The etch step (*O)3SiF + H2O(g) → (*O)2SiF(OH) + *OH (H2O breaking the Si-O back bond; biaxially strained by +4%) on α-cristobalite SiO2 cut along the (101) plane and hydroxylated to 4.9 Q³ Si–OH groups per nm² (simulation cell of 1.76 nm²) was studied in transition-state theory on HSE06-D3(BJ)//r²SCAN+rVV10 (remark: r2SCAN+rVV10 missed its lab check on barriers; a higher saddle may lie on the way; the reference surface relaxed to a lower form), where its log10 of the reaction rate per free site in s⁻¹ from the gas phase at 1 Torr and 25 °C equals -13.8, its log10 of the reaction rate per free site in s⁻¹ from the gas phase at 1 Torr and 250 °C equals -7.0, its log10 of the reaction rate per free site in s⁻¹ from the gas phase at 1 Torr and 600 °C equals -3.3, its log10 k (k in s⁻¹, reaction from the adsorbed state, 25 °C) equals -13.6, its log10 k (k in s⁻¹, reaction from the adsorbed state, 250 °C) equals -2.5 and its log10 k (k in s⁻¹, reaction from the adsorbed state, 600 °C) equals 3.5.

Within transition-state theory on HSE06-D3(BJ)//r²SCAN+rVV10 with a ωB97M-V cluster correction, the reaction N-Ti(NH2)2(NMe2)* + NH3 → N-Ti(NH2)3* + HNMe2 (co-reactant's ligand exchange; following N-H* + Ti(NMe2)4 → N-Ti(NMe2)3* + HNMe2 and then N-Ti(NMe2)3* + NH3 → N-Ti(NH2)(NMe2)2* + HNMe2 and then N-Ti(NH2)(NMe2)2* + NH3 → N-Ti(NH2)2(NMe2)* + HNMe2; the grafted Ti is bonded to one NH of the surface) on NH2/NH-terminated β-Si3N4(0001) (6.0 and 6.0 nm⁻², respectively) (in-plane supercell area of 1.50 nm²) (remark: r2SCAN+rVV10 missed its lab check on barriers) is found to have a log10 of the reaction rate per free site (s⁻¹) from the gas phase at 1 Torr and 100 °C of -5.0, a log10 of the reaction rate per free site (s⁻¹) from the gas phase at 1 Torr and 200 °C of -3.5, a log10 of the reaction rate per free site (s⁻¹) from the gas phase at 1 Torr and 300 °C of -2.5, a log10 of the reaction rate per free site (s⁻¹) from the gas phase at 1 Torr and 400 °C of -1.7, a base-10 logarithm of the forward reaction rate constant (s⁻¹) from the adsorbed complex at 100 °C of 0.3 and a base-10 logarithm of the forward reaction rate constant (s⁻¹) from the adsorbed complex at 200 °C of 3.0.

The etch step (*Ge)(*GeH)2Ge• + NF3(g) → (*Ge)(*GeH)2GeF + NF2(g) (the dangling bond taking F from NF3) on H/Ge(110) at a coverage of one H on every top-layer Ge atom (simulation cell of 1.36 nm²) was studied in transition-state theory on RPBE//r²SCAN+rVV10 (remark: r2SCAN+rVV10 missed its lab check on barriers; semilocal DFT tends to lower or remove radicals' barriers), where its log10 of the reaction rate per free site in s⁻¹ from the gas phase at 1 Torr and 25 °C equals -1.3, its log10 of the reaction rate per free site in s⁻¹ from the gas phase at 1 Torr and 250 °C equals 0.6 and its log10 of the reaction rate per free site in s⁻¹ from the gas phase at 1 Torr and 600 °C equals 1.8.

The reaction O-Zr(NEt2)3* + H2O → O-Zr(NEt2)2(OH)* + HNEt2 (co-reactant's ligand exchange; following O-H* + Zr(NEt2)4 → O-Zr(NEt2)3* + HNEt2; the grafted Zr is bonded to two O of the surface) on hydroxylated monoclinic ZrO2(-111) surface bearing 4.5 bridging OH per nm² (in-plane supercell area of 1.33 nm²) was studied in transition-state theory on RPBE//r²SCAN+rVV10 (remark: r2SCAN+rVV10 missed its lab check on barriers; the barrier may be largely the molecule's release from another site), where its log10 of the reaction rate per free site (s⁻¹) from the gas phase at 1 Torr and 300 °C equals -3.1, its log10 of the reaction rate per free site (s⁻¹) from the gas phase at 1 Torr and 400 °C equals -2.3, its base-10 logarithm of the forward reaction rate constant (s⁻¹) from the adsorbed complex at 100 °C equals -0.6, its base-10 logarithm of the forward reaction rate constant (s⁻¹) from the adsorbed complex at 200 °C equals 2.3, its base-10 logarithm of the forward reaction rate constant (s⁻¹) from the adsorbed complex at 300 °C equals 4.1 and its base-10 logarithm of the forward reaction rate constant (s⁻¹) from the adsorbed complex at 400 °C equals 5.5.

Within transition-state theory on HSE06-D3(BJ)//r²SCAN+rVV10 with a ωB97M-V cluster correction, the reaction Si-H* + TaF5 → Si-TaF4* + HF (ligand exchange on a hydrogen-ended surface) on Si(100)-(2×1), with one H on each dimer atom (1.18 nm² cell) (remark: not checked against measurements) is found to have a log10 of the reaction rate per free site (s⁻¹) from the gas phase at 1 Torr and 100 °C of -15.6, a log10 of the reaction rate per free site (s⁻¹) from the gas phase at 1 Torr and 200 °C of -12.0, a log10 of the reaction rate per free site (s⁻¹) from the gas phase at 1 Torr and 300 °C of -9.6, a log10 of the reaction rate per free site (s⁻¹) from the gas phase at 1 Torr and 400 °C of -7.9, a base-10 logarithm of the forward reaction rate constant (s⁻¹) from the adsorbed complex at 100 °C of -12.0 and a base-10 logarithm of the forward reaction rate constant (s⁻¹) from the adsorbed complex at 200 °C of -6.7.

Within transition-state theory on rev-vdW-DF2//r²SCAN+rVV10, the reaction N2H4(g) + H* → N2H3* + H2(g) (exchange with a surface group; the molecule's H atom bonds to the surface group's H atom, and the rest of the molecule stays on the surface) at a surface Ga atom on GaN(0001) surface with hydrogen adatoms (θ(H) = 3/4, in-plane cell area 1.05 nm²) (remark: not checked against measurements) is found to have a log10 of the reaction rate per free site in s⁻¹ from the gas at 1 Torr and 700 °C of 3.7, a log10 of the reaction rate per free site in s⁻¹ from the gas at 1 Torr and 900 °C of 3.4, a log10 of the reaction rate per free site in s⁻¹ from the gas at 1 Torr and 1100 °C of 3.2, a base-10 logarithm of the rate constant (s⁻¹) at 700 °C, with an intermediate as the initial state of 5.9, a base-10 logarithm of the rate constant (s⁻¹) at 900 °C, with an intermediate as the initial state of 7.2 and a base-10 logarithm of the rate constant (s⁻¹) at 1100 °C, with an intermediate as the initial state of 8.1.

The etch step F2(g) → F (on a further Ge) + F (on its neighbour Ge and a further Ge), with the surface's Ge-Ge parted (the first reaction of F2 near the Si-Ge back bond of (*Ge)2SiF2; once the site has reacted with 1 F2) on Si0.5Ge0.5(100)-(2×1) with one F per dimer atom (near the site: one Ge atom starts bonded to Si at 2.37, Ge at 2.43, Ge at 2.44, Ge at 2.44 Å, 1.22 nm² cell) was studied in transition-state theory on HSE06-D3(BJ)//r²SCAN+rVV10 (remark: r2SCAN+rVV10 missed its lab check on barriers; another bond may react more easily; one random arrangement of the alloy), where its log10 of the reaction rate per free site (s⁻¹) from the gas at 1 Torr and 25 °C equals 2.0, its log10 of the reaction rate per free site (s⁻¹) from the gas at 1 Torr and 250 °C equals 2.6 and its log10 of the reaction rate per free site (s⁻¹) from the gas at 1 Torr and 600 °C equals 3.0.